DFT results

r2SCAN+rVV10 predicts that Sr2CrPbO6 (Fm-3m) (remark: doubtful: it includes the strain energy of another functional's geometry) has an E_f of -2.29 eV atom⁻¹.
MACE-MPA-0 (machine-learned potential) predicts that KLaTi2O6 (P4/mmm) (started as Cm) has an E_f of -3.20 eV atom⁻¹.
PBEsol gives SrZn5 (P6/mmm) an E_f of -0.20 eV atom⁻¹.
PBEsol gives HfZr4C2O3 (R-3m) an E_f of -2.07 eV atom⁻¹.
PBEsol gives HfTi2VO8 (Imm2) an E_f of -3.04 eV atom⁻¹.
LDA predicts that W6AlSiC4 (P-6m2) (remark: doubtful: it includes the strain energy of another functional's geometry) has an E_f of 0.07 eV atom⁻¹.
PBE gives Er5Co2Al2 (Pbam) an E_f of -0.35 eV atom⁻¹.
AM05 gives NbMo (Pm-3m) an E_f of -0.13 eV atom⁻¹.
r2SCAN gives Ge5Sn3 (Pm) an E_f of 0.06 eV atom⁻¹.
vdW-DF-cx predicts that InB5N3As3 (Cm) (remark: doubtful: it includes the strain energy of another functional's geometry) has an E_f of -0.28 eV atom⁻¹.
SevenNet-0 (machine-learned potential) gives aluminium orthophosphate (P21) an E_f of -2.70 eV atom⁻¹. When AlPO4 (berlinite, P3121) is measured, the formation enthalpy is -1692 kJ/mol (298 K).
PET-MAD-S 1.6+D3(BJ) (machine-learned potential) gives NaGaSTe (R3m) an E_f of -0.87 eV atom⁻¹.
PBEsol predicts that cobalt monosilicide (P63/mmc) (starting prototype: wurtzite) has an E_f of 0.07 eV atom⁻¹. In the lab, CoSi (P213) shows a formation enthalpy of -100.4 kJ/mol (298 K).
PET-OMat-S (machine-learned potential) predicts that KFeSe2 (C2/c) has an E_f of -0.67 eV atom⁻¹.
r2SCAN+rVV10 predicts that Li2PbWO6 (P4/m) (remark: doubtful: it includes the strain energy of another functional's geometry) has an E_f of -1.80 eV atom⁻¹.
PBE predicts that tantalum(IV) carbide (P3m1) has an E_f of -0.10 eV atom⁻¹. Experiment gives TaC (Fm-3m) a formation enthalpy of -35 kcal/mol (298 K).